DFT results

[DFT-PBEsol] TiTaNiAu(110) surface in P4mm, film thickness 9.0 Å: vacuum work function = 4.6 eV